1. S (P3_221): PBE+D3(BJ) softest optical mode frequency at q = 0 (negative if unstable) 133.4 cm⁻¹
2. YCoGa5 (P4/mmm), at 6 GPa: PBEsol softest optical mode frequency at q = 0 (negative if unstable) 90.15 cm⁻¹
3. Bi-I, (0001) biaxial strain, ε = -1.5%: r2SCAN softest optical mode frequency at q = 0 (negative if unstable) 95.19 cm⁻¹
4. Zr2FeCu3 (R-3m): PET-OMat-S (machine-learned potential) softest optical mode frequency at q = 0 (negative if unstable) 88.00 cm⁻¹
5. La2YAl3O9 (Cmmm): SevenNet-0 (machine-learned potential) softest optical mode frequency at q = 0 (negative if unstable) -102.8 cm⁻¹
6. In2TeSe (R3m): PBE+D3 softest optical mode frequency at q = 0 (negative if unstable) 34.89 cm⁻¹
7. GeSi2 (Imm2), at 2 GPa: r2SCAN softest optical mode frequency at q = 0 (negative if unstable) 106.1 cm⁻¹
8. In2GaPSb2 (Imm2): PBE softest optical mode frequency at q = 0 (negative if unstable) 41.15 cm⁻¹
9. Mg2ScTaO6 (P4/mmm): SevenNet-l3i5 (machine-learned potential) softest optical mode frequency at q = 0 (negative if unstable) -244.4 cm⁻¹
10. YAlO3 (R3m): SevenNet-0 (machine-learned potential) softest optical mode frequency at q = 0 (negative if unstable) 184.7 cm⁻¹
11. Mo4Se5Te3 (Pm), (001) biaxial strain, ε = -0.5%: PBE+D3(BJ) softest optical mode frequency at q = 0 (negative if unstable) 29.40 cm⁻¹
12. wurtzite InP (P63mc): PET-MAD-S 1.6+D3(BJ) (machine-learned potential) softest optical mode frequency at q = 0 (negative if unstable) 52.57 cm⁻¹
13. In2AlAs3 (P3m1), on the lattice of In2AlP3: PBEsol softest optical mode frequency at q = 0 (negative if unstable) 24.69 cm⁻¹
14. orthorhombic SiSe2 (Ibam), +0.75% biaxial strain in the (001) plane: CHGNet 0.3.0+D3(BJ) (machine-learned potential) softest optical mode frequency at q = 0 (negative if unstable) 50.84 cm⁻¹
15. CsAgF2 (P4/mmm): PBE softest optical mode frequency at q = 0 (negative if unstable) -161.5 cm⁻¹, one-third of the trace of the high-frequency dielectric tensor 2.986
16. Mg3CdO4 (Pm-3m), (110) biaxial strain, ε = +1%: PBEsol softest optical mode frequency at q = 0 (negative if unstable) 136.1 cm⁻¹, one-third of the trace of the high-frequency dielectric tensor 3.987, isotropically averaged refractive index n(λ → ∞) 1.997
17. In5BN6 (Pmm2): GFN1-xTB (tight binding) softest optical mode frequency at q = 0 (negative if unstable) -501.2 cm⁻¹
18. Ca3CTe (Pm-3m): RPBE softest optical mode frequency at q = 0 (negative if unstable) 59.67 cm⁻¹
19. Ti2Fe4SnC (P4/mmm), at 5 GPa: SevenNet-l3i5 (machine-learned potential) (remark: doubtful: it relaxed to a cell whose proportions differ from the given one's by over 8%) softest optical mode frequency at q = 0 (negative if unstable) -308.1 cm⁻¹
20. MgAg2 (Immm), under uniaxial strain of -2.25% in the [001] direction: EAM (force field) (remark: doubtful: it relaxed to a cell whose proportions differ from the given one's by over 8%) softest optical mode frequency at q = 0 (negative if unstable) 77.52 cm⁻¹
21. Li4YSbO6 (C2): SevenNet-l3i5 (machine-learned potential) softest optical mode frequency at q = 0 (negative if unstable) 56.17 cm⁻¹
22. SnSiGe2 (P3m1): r2SCAN softest optical mode frequency at q = 0 (negative if unstable) 44.86 cm⁻¹
23. CaZrSb2 (R-3m): BLYP softest optical mode frequency at q = 0 (negative if unstable) 99.67 cm⁻¹
24. ScSbSe2Te, sheet, +2% biaxial strain in its plane: PBE softest optical mode frequency at q = 0 (negative if unstable) 48.69 cm⁻¹
25. CdI2-type HfSe2: optB88-vdW softest optical mode frequency at q = 0 (negative if unstable) 90.88 cm⁻¹
26. AuCuBr2 (P3m1): PBE softest optical mode frequency at q = 0 (negative if unstable) -30.21 cm⁻¹
27. MoSe2, 2D sheet, ε = +1% along the shortest lattice translation, zero transverse strain: PBE softest optical mode frequency at q = 0 (negative if unstable) 161.2 cm⁻¹
28. WC-type NbN, under uniaxial strain of -0.5% in the [0001] direction: PBE softest optical mode frequency at q = 0 (negative if unstable) 513.6 cm⁻¹
29. thortveitite-type Y2Si2O7: PET-OMAD-S (machine-learned potential) softest optical mode frequency at q = 0 (negative if unstable) 111.0 cm⁻¹
30. SnGeSiO6 (P2): MACE-MPA-0 (machine-learned potential) softest optical mode frequency at q = 0 (negative if unstable) -97.52 cm⁻¹
31. Zn2SeTe (P3m1): PET-OMat-S (machine-learned potential) softest optical mode frequency at q = 0 (negative if unstable) 42.99 cm⁻¹
32. Na2NCl (P-6m2): PET-MAD-S 1.6 (machine-learned potential) softest optical mode frequency at q = 0 (negative if unstable) 54.31 cm⁻¹